DFT results

PBEsol on r2SCAN geometries gives Na_Al in trigonal Ni2Al3 (P-3m1, trigonal) (lowest of the nonequivalent sites, elemental-reference or zero-vacancy-energy bounds for the rich limits, equilibrium with other compounds disregarded) (remark: not checked against measurements) a defect formation energy of dissolved Na, Ni-rich chemical potentials, bulk Na reference of 2.03 eV and a defect formation energy of dissolved Na, Al-rich chemical potentials, bulk Na reference of 3.07 eV.